{"compound": "WCoPt", "space_group": "#44", "system": "neutral W_Co, 27-atom supercell", "method": "HSE06", "density of states within about 0.4 eV of the Fermi energy [states/eV per atom]": 0.519}
{"compound": "PdNi₂Ge₄", "space_group": "#166", "system": "Cu_Ni, 1 of 8 replaced", "method": "rev-vdW-DF2", "density of states within about 0.4 eV of the Fermi energy [states/eV per atom]": 0.367}
{"compound": "Y₂IrGa₃", "space_group": "#194", "system": "Si_Ga, 1 of 18 replaced", "method": "r²SCAN", "density of states within about 0.4 eV of the Fermi energy [states/eV per atom]": 0.528}
{"compound": "Ir₂RhGa₄", "space_group": "#139", "system": "neutral Rh_Ir, 28-atom supercell", "method": "r2SCAN+SOC", "density of states within about 0.4 eV of the Fermi energy [states/eV per atom]": 0.403}
{"compound": "HfNbPt₂Ge₂", "space_group": "#31", "method": "PBEsol", "density of states within about 0.4 eV of the Fermi energy [states/eV per atom]": 0.476, "HfPtGe–NbPtGe mixing energy (Pnma endmembers as reference) [meV atom⁻¹]": 1.955}
{"compound": "AuCu₇Sn₈", "space_group": "#10", "system": "neutral Hᵢ, 32-atom supercell", "method": "rev-vdW-DF2", "density of states within about 0.4 eV of the Fermi energy [states/eV per atom]": 0.328}
{"compound": "PdPtCo₂Ge₂", "space_group": "#99", "system": "neutral Ge_Co, 24-atom supercell", "method": "PBEsol", "density of states within about 0.4 eV of the Fermi energy [states/eV per atom]": 0.610, "cell spin magnetic moment [Bohr magnetons]": 0.000, "maximum local spin moment [Bohr magnetons]": 0.000}
{"compound": "cadmium germanium arsenide", "space_group": "#115", "method": "WC", "density of states within about 0.4 eV of the Fermi energy [states/eV per atom]": 0.229}
{"compound": "TaZn₃", "space_group": "#123", "system": "Cu_Zn (next to 4 Ta and 8 Zn), 1 of 24 replaced", "method": "BEEF-vdW", "density of states within about 0.4 eV of the Fermi energy [states/eV per atom]": 0.257}
{"compound": "LaI2", "space_group": "Cm", "system": "neutral I vacancy (site 1 of 2), 36-atom cell", "method": "r2SCAN+rVV10", "density of states within about 0.4 eV of the Fermi energy [states/eV per atom]": 0.848}
{"compound": "TaNbRu₄Rh₂", "space_group": "#25", "system": "neutral v_Ru (site 4 of 4), 32-atom supercell", "method": "MS-B86bl", "density of states within about 0.4 eV of the Fermi energy [states/eV per atom]": 0.924}
{"compound": "MgZr₂Pt", "space_group": "#99", "method": "AM05", "density of states within about 0.4 eV of the Fermi energy [states/eV per atom]": 0.586}